First-principles data

monoclinic La3MgC in C2/m, monoclinic by DFT-r2SCAN -> average La Bader charge 0.93 e, average Mg Bader charge -0.81 e, average C Bader charge -1.98 e
monoclinic NiSc2B4O10 in P2_1/c, monoclinic by r2SCAN+U -> pressure coefficient of the band gap dE_g/dP 7.1 meV/GPa, theoretical slope of Eg versus the natural logarithm of volume -1.47 eV, theoretical volume deformation potential of the minimum direct band gap -1.82 eV, d ln M/d ln V -0.03, bulk modulus −V(∂P/∂V) 209 GPa
tetragonal Ba2Mg4In3Ga in P-4m2, tetragonal by DFT-r2SCAN -> average Ba Bader charge 1.20 e, average Mg Bader charge 1.27 e, average In Bader charge -2.03 e, average Ga Bader charge -1.38 e
CsCu2I2Cl in P21/m by r2SCAN+rVV10 -> principal EFG component Vzz at the Cs site 4.65 ×10²¹ V/m², (Vxx − Vyy)/Vzz at the Cs site 0.07, modulus of the cesium nuclear quadrupole coupling e²Qq/h 0.386 MHz, maximum cesium nuclear quadrupole resonance (NQR) frequency 0.083 MHz, principal EFG component Vzz at the Cu site -2.29 ×10²¹ V/m², (Vxx − Vyy)/Vzz at the Cu site 0.79